DFT results

formula  space group  case  method  length of lattice vector a [Å]  c-axis lattice parameter [Å]  average distance from the dopant site to its 3 nearest neighbors [Å]  lattice volume change on a per-atom basis [%]
WTiSe2Te2  P-6m2, #187  P atom occupying a Se lattice site (PSe), P doping level: 25%  rev-vdW-DF2  3.447  13.39  2.434  -1.914